amorphous InGaZnO4 with a low mass density of 4.75 g cm⁻³, Zn atom (neighbours O at 1.91, 1.92 and 1.95 Å; H at 1.77 Å; nearest metal Zn at 2.90 Å; 1.69 Å from the defect) at an O vacancy holding one H (charge -1; as H on metal; the missing O was bonded to 1 In and 3 Zn; nearest metals Zn at 1.7 Å, In at 2.0 Å, Zn at 2.3 Å, Zn at 3.1 Å and Zn at 3.2 Å)
functional: r²SCAN ΔSCF
remark: not checked against measurements; a learned potential made the glass; it may ionize in a larger cell; metals trap two of the electrons, and in HSE06 such forms are almost never as stable as charge +1; without the cell's charged background, about 0.2 eV higher per unit of positive charge
Zn 2p core-level shift (CLS) from the mean Zn binding energy in the pristine film: 0.10 eV